1. NaMoSO (11-20) (R3m), t_film = 7.6 Å: GGA-PBE vacuum work function 2.7 eV
2. SnSSe (Pm), two-dimensional (2D) nanosheet, layer count 2: PBE+D3(BJ) cleaving energy 0.4 J/m2
3. Hg2SeTe (110) (Pmc21), t_film = 3.9 Å: GGA-PBEsol specific surface energy 0.1 J/m2
4. Hf2CSi (100) (Imm2), t_film = 9.3 Å: rev-vdW-DF2 vacuum work function 4.1 eV
5. Lu3NbO7 (Cmcm): RPBE (remark: doubtful: it includes the strain energy of another functional's geometry) ΔE_f -3.1 eV per atom
6. CdZnTe2 (P3m1): GGA-PBE lattice parameter a 4.511 angstrom, cell length c 7.464 angstrom, crystallographic density D_x 5.467 g/cm3, average distance from each atom to its closest neighbor 2.731 angstrom, shortest interatomic contact 2.683 angstrom
7. SrCaSn2O6 (I-42m): GGA-PBE V/N 13 Å3/atom
8. ScNb2VB4 (Amm2): MACE-MPA-0 (machine-learned potential) (remark: without LO-TO splitting) highest-frequency Γ mode without LO–TO splitting 736 cm⁻¹